DFT results

Crystal & System & Method & Remark & Mean F-Si ICOHP (added F bonded to 1 Si) [eV] & Mean F-Si bond order ICOBI (added F bonded to 1 Si) \\
\hline
rearranged NH$_{2}$/NH-terminated amorphous Si$_{3}$N$_{4}$ after replacement of 0.9 NH$_{2}$/nm² with F & in-plane supercell area: 1.16 nm2 & r2SCAN+rVV10 & from a provisional projection; one patch of a glass that a learned potential made & -8.36 & 0.62 \\
mixed Cl/F-terminated Si(100)-(2×1), made from the one-Cl-per-dimer-atom surface by replacing 1.7 Cl per nm² with F & in-plane supercell area: 1.18 nm2 & r2SCAN+rVV10 & from a provisional projection & -8.15 & 0.67 \\
4H-SiC(0001), with one H on each top Si atom, after replacing 12.2 H per nm² by F & in-plane supercell area: 0.98 nm2 & r2SCAN+rVV10 & a rebuilt layer, which a real surface needn't reach; from a provisional projection; on the hexagonally stacked one of this polytype's two terraces & -9.07 & 0.70 \\